Computed values

DFT (LDA) predicts that InAg3 in Fm-3m (remark: doubtful: it includes the strain energy of another functional's geometry) has a ΔHf of -0.05 eV/atom.
LAK gives N6 Sc5 Y1 in Pmmm (remark: doubtful: it includes the strain energy of another functional's geometry) a ΔHf of -2.03 eV/atom.
DFT-PBEsol gives Ge1 Ir1 Si1 in P63/mmc a ΔHf of 0.44 eV/atom.
DFT (LDA) gives Br4 Ca1 Sr1 in P4/nmm (remark: doubtful: it includes the strain energy of another functional's geometry) a ΔHf of -2.17 eV/atom.
DFT-PBE predicts that ScBi2FeO6 in C2/m (remark: doubtful: it includes the strain energy of another functional's geometry) has a ΔHf of -1.60 eV/atom.
DFT-r2SCAN predicts that O6 Pb2 Ti1 Zr1 in Pmm2 (remark: doubtful: it includes the strain energy of another functional's geometry) has a ΔHf of -2.66 eV/atom.
MACE-MPA-0 (machine-learned potential) gives Hf1 O6 Sn2 in P-3m1 a ΔHf of -2.27 eV/atom.
DFT-r2SCAN predicts that Bi1 Pd1 in P63/mmc has a ΔHf of -0.30 eV/atom.
MACE-MPA-0 (machine-learned potential) predicts that S4 W1 Zr1 in I-4 has a ΔHf of -0.66 eV/atom.
LAK predicts that C4 Ti5 V1 in P-3m1 (remark: doubtful: it includes the strain energy of another functional's geometry) has a ΔHf of -0.67 eV/atom.
DFT-PBE gives Cd2Hg2SeTe3 in Pmm2 a ΔHf of -0.32 eV/atom.
PBE+U predicts that GdRu3Pt3As4 in P-6m2 has a ΔHf of -0.40 eV/atom.